First-principles data

Compound & Case & Theory & Remark & Reaction energy (from the separated reactants to the separated products) [eV] \\
\hline
hydroxylated monoclinic ZrO2(-111), with 4.5 bridging OH per nm² & reaction [C2H5O]* + Ru(EtCp)2 → EtCp* + [C2H5O]Ru(EtCp) (Ru(EtCp)2 = bis(ethylcyclopentadienyl)ruthenium) at a full inhibitor layer of ethanol (bound by EtOH + OH* → C2H5O* + H2O; 4.5 per nm²), less one molecule per cell,, 1.33 nm² cell & r2SCAN+rVV10 & not checked against measurements; the separated products may be too high & 2.99 \\